First-principles data

- FeNiO2 (space group P4/mmm): PBEsol magnetic moment 1.40 μB/atom